Calculated properties

the Σ3 (11-1)/(-1-15)[1-10] asymmetric tilt grain boundary in fcc Cu (uniaxial strain along the GB normal at 0 K with no lateral strain, 39-site bicrystal supercell, shortest dimension 2.5 Å, 14 Å between GBs, E_cut = 450 eV, zero strain at the clean bicrystal length, positive in tension) was studied in r2SCAN meta-GGA (remark: not fully relaxed), where its normal stress at 15% strain equals 9.9 GPa. a perfect crystal of CsCl-type IrAl (tensile test along the (112) normal at 0 K with fixed in-plane lattice parameters and no shear, slip prevented by using the smallest cell, tension taken as positive) was studied in DFT (PBEsol), where its normal stress at 31.5% strain equals 34.4 GPa, its normal stress at 33% strain equals 34.3 GPa, its normal stress at 36% strain equals 34.1 GPa and its normal stress at 39% strain equals 33.9 GPa. the Σ11 (332)[1-10] symmetric tilt grain boundary in bcc Mo (pulled along its normal at 0 K with the lateral lattice held, 38-site bicrystal 4.5 Å across at its narrowest with boundaries 13 Å apart, 450 eV cutoff, strain counted from the clean bicrystal's length, tension positive) was studied in r2SCAN meta-GGA (remark: not fully relaxed), where its normal stress at 15% strain equals 17.5 GPa. a perfect crystal of fluorite CoSi2 (tensile test along the (111) normal at 0 K with fixed in-plane lattice parameters and no shear, slip prevented by using the smallest cell, tension taken as positive) was studied in r2SCAN meta-GGA (remark: not fully relaxed), where its normal stress at 48% strain equals 16.4 GPa.